Calculated properties

Ag3InAl [P21/c]
functional: r2SCAN
resistivity–mean free path product along the worst axis: 14.3 ×10⁻¹⁶ Ω m²

PtTi$_{3}$N$_{2}$ [P6$_{3}$/mmc, no. 194]
functional: r2SCAN
resistivity–mean free path product along the worst axis: 20.4 ×10⁻¹⁶ Ω m²

Pd$_{8}$Au$_{2}$Al [C2/m, no. 12]
functional: r2SCAN
resistivity–mean free path product along the worst axis: 15.2 ×10⁻¹⁶ Ω m²

Ni2IrSe4 [Imma]
functional: r2SCAN
resistivity–mean free path product along the worst axis: 31.1 ×10⁻¹⁶ Ω m²
degree of spin polarization of the current: -24 %

La4PtAu3 [Pmm2]
functional: r2SCAN
resistivity–mean free path product along the worst axis: 15.9 ×10⁻¹⁶ Ω m²

Pt$_{3}$Zn$_{2}$Ga [P-3m1, no. 164]
functional: r2SCAN
resistivity–mean free path product along the worst axis: 8.70 ×10⁻¹⁶ Ω m²

CaPd$_{5}$Sn$_{3}$ [Cmcm, no. 63]
functional: r2SCAN
resistivity–mean free path product along the worst axis: 28.6 ×10⁻¹⁶ Ω m²

EuAu$_{2}$Si$_{2}$ [I4/mmm, no. 139]
functional: r2SCAN
resistivity–mean free path product along the worst axis: 16.3 ×10⁻¹⁶ Ω m²